DFT results

Calculations on rhombohedral CuIK2O6 (R3) with r2SCAN, by a search for non-collinear orders yield a net moment with spins free to turn of 0.00 μB per formula unit.

With r2SCAN+rVV10, we obtain for monoclinic Br5Li4Rb (Cc) an energy of formation of -1.73 eV per atom.

With PBEsol+U+V, we obtain for tetragonal Be2CrF6 (I4/m) (element: Cr) a mean U by linear response of 6.21 eV, a mean V to the ligands by linear response of 1.47 eV and a d share of the valence-band top by PBEsol+U+V of 68 %.

With r2SCAN+rVV10, we obtain for orthorhombic BrCs2I3Mg (Immm) a net moment of 0.00 μB per atom.

With r2SCAN+rVV10, we obtain for cubic S4TaTl3 (P-43m) a density of 3.44 g/cm³, an energy above competing phases of 174 meV/atom and a cohesive energy of 4.08 eV/atom.

Calculations on tetragonal MgPRb (P4/nmm) with LAK yield a calculated least direct gap of 2.39 eV.

Calculations on ZrTi2S6 (P-31m) with HSE06 yield a calculated least direct gap of 1.59 eV.

Calculations on monoclinic Br6Li3Sc (C2) with r2SCAN+rVV10 yield an energy of formation of -1.82 eV per atom.